Simulation summary

SrCaGe [Pnma, no. 62], absolute temperature 600 K / r2SCAN meta-GGA / intragrain lattice thermal conductivity along a for a grain size of 100 nm: 0.77 W/(m·K) / κL ∥ b (within one 100 nm grain): 0.86 W/(m·K) / phonon thermal conductivity in the c direction inside one 100 nm grain: 0.85 W/(m·K)